Computed values

## Sn-doped polar orthorhombic ZrO2 (Pca2₁) with Sn on 6.25% of cation sites, (001) film at 0% biaxial strain, one quasi-random Zr30Sn2O64 cell, uniform polarization reversal through the tetragonal structure
r2SCAN+rVV10 results
mean anion displacement relative to the cations: 0.559 Å
path-averaged Z* per anion: -1.96 e

## ZrO2, polar orthorhombic phase (Pca21), (011) film at +1% biaxial strain, uniform polarization reversal with the polar and spacer layers swapping roles
r2SCAN+rVV10 results
mean anion displacement relative to the cations: 0.558 Å
path-averaged Z* per anion: -1.96 e

## strontium-doped HfO2 in the polar Pca2_1 phase, Sr on 6.25% of cation sites with compensating V_O on 3.12% of O sites, (111) film at 0% biaxial strain, one quasi-random Hf30Sr2O62 cell, uniform polarization reversal with oxygen crossing the cation planes, through Pbcm
r2SCAN+rVV10 results
mean anion displacement relative to the cations: 0.677 Å
path-averaged Z* per anion: -2.02 e

## wurtzite-type AlN with zinc substituted on 16.7% and titanium on 16.7% of the cation sites, (0001) film at -1% biaxial strain, one quasi-random Al32Zn8Ti8N48 cell, uniform polarization reversal through the layered hexagonal structure
r2SCAN+rVV10 results
mean anion displacement relative to the cations: 1.219 Å
path-averaged Z* per anion: -2.95 e

## lutetium-doped Hf0.5Zr0.5O2 in the polar Pca2_1 phase, Lu on 6.25% of cation sites with compensating V_O on 1.56% of O sites, (111) film at -2% biaxial strain, one quasi-random Hf15Zr15Lu2O63 cell, uniform polarization reversal through the tetragonal structure
r2SCAN+rVV10 results
mean anion displacement relative to the cations: 0.561 Å
path-averaged Z* per anion: -1.97 e

## polar orthorhombic (Pca21) HfO2 with Al on 3.12% of the cation sites and H on 1.56% of the anion sites, stress-free, one quasi-random Hf31AlO63H cell, uniform polarization reversal with oxygen crossing the cation planes, through Pbcm
r2SCAN+rVV10 results
mean anion displacement relative to the cations: 0.709 Å
path-averaged Z* per anion: -2.04 e

## polar orthorhombic (Pca21) ZrO2 with N on 3.12% of the anion sites and compensating vacancies on 1.56% of the O sites, (111) film at -2% biaxial strain, Zr32O61N2 cell, uniform polarization reversal with oxygen crossing the cation planes, through Pbcm
r2SCAN+rVV10 results
mean anion displacement relative to the cations: 0.706 Å
path-averaged Z* per anion: -2.00 e

## wurtzite Zn0.67Mg0.33O with Sn on 4.17% of the cation sites and compensating vacancies on 4.17% of the cation sites, stress-free, one quasi-random Zn28Mg16Sn2O48 cell, uniform polarization reversal through the layered hexagonal structure
r2SCAN+rVV10 results
mean anion displacement relative to the cations: 0.989 Å
path-averaged Z* per anion: -1.99 e